DFT results

Sm2O2(CO3) (samarium oxycarbonate) (Cmcm, No. 63) was studied in hybrid DFT (HSE06) (remark: 4f levels left out), where its computed Eg equals 5.80 eV.
BiNb3 (P4/nmm, No. 129) was studied in DFT (r2SCAN), where its formation energy per atom equals -0.02 eV atom⁻¹.
Within DFT (r2SCAN), Rb2Zn3Sn2S8 (Cccm) is found to have a formation energy per atom of -0.82 eV atom⁻¹.
Tb2Te2Se (Pnma, No. 62) was studied in hybrid DFT (HSE06) (remark: 4f levels left out), where its computed minimum direct band gap equals 0.82 eV and its computed Eg^SOC equals 0.66 eV.
Within DFT (r2SCAN), AlGa4LuLa2O12 (Ibca, No. 73) is found to have a formation energy per atom of -2.89 eV atom⁻¹.
TlZn2RhSe4 (P-3m1) was studied in hybrid DFT (HSE06), where its computed Eg equals 1.29 eV.
Within DFT (r2SCAN), Pd5As (C2/m) is found to have a mean specific surface energy of the Wulff polyhedron of 1.38 J m⁻², a largest {hkl} Wulff area fraction of 22 %, a flatness of the Wulff polyhedron of 1.02, an elongation ratio of the Wulff shape of 1.01, a particle sphericity from the Wulff construction of 0.96 and a formation energy at a particle size of 5 nm of -0.110 eV atom⁻¹.
MgLiOF (P4/nmm, No. 129) was studied in DFT (r2SCAN), where its bulk elastic modulus equals 118 GPa.
Within DFT (r2SCAN), Nb7LaO12 (P21/c, No. 14) is found to have a modulus of elasticity in shear of 96 GPa and an E of 244 GPa.
Within DFT (r2SCAN), W11VO33 (P1, No. 1) (remark: the magnetic order is undecided) is found to have a maximum local magnetic moment of 0.66 Bohr magnetons, a saturation magnetization of 0.01 T, a Fermi-level spin polarization magnitude of 19 % and a ferromagnetic stabilization energy relative to the lowest competing magnetic order of 5 meV per magnetic atom.
Within DFT (r2SCAN), Mn5Ge (Cmmm, No. 65) is found to have a modulus of elasticity in shear of 51 GPa and an E of 123 GPa.
Within DFT (r2SCAN), a (100) slab of Sn4Cu4Ti3 (P-42m, No. 111) (remark: may be polar) is found to have a γ_surf of 1.35 J m⁻².